Crystal & Space group & Case & Theory & Calculated minimum vertical band gap [eV] \\
\hline
GaSb3Se4Te2 & R3m & +1.6% (0001) biaxial strain, out-of-plane dimension fixed & hybrid DFT (HSE06) & 0.673 \\
Ba3OSe2 & P-3m1 & same cell size and shape as Ba3OS2 & r²SCAN0 & 3.732 \\
ordered Ga0.25Al0.75P0.75As0.25 & Pmm2 & - & r²SCAN0 & 3.104 \\
H2Mg2O3 & P-3m1 & - & DD-RSH-CAM & 8.403 \\
PbCaF4 & P4/mmm & - & DFT (r2SCAN) & 5.148 \\
ordered Sn0.5Si0.5O2 & Cmmm & (001)-plane biaxial strain: -3% & DFT (r2SCAN) & 3.539 \\
BaB2HfO6 & R-3 & - & rVV10 & 4.833 \\
Cs2BaCaZnSe4 & Cm & +3% (010) biaxial strain, out-of-plane dimension fixed & DD-r²SCANH & 3.446 \\
ordered CsYS1.5Te0.5 & P3m1 & - & hybrid DFT (HSE06) & 2.479 \\
ScSnIO6 & P312 & (0001)-plane biaxial strain: -1.2% & HISS & 2.720 \\
CsKPbF6 & P3m1 & (0001)-plane biaxial strain: -2% & DD-RSH-CAM & 9.166 \\
RbCdLaF6 & P312 & - & hybrid DFT (HSE06) & 7.152 \\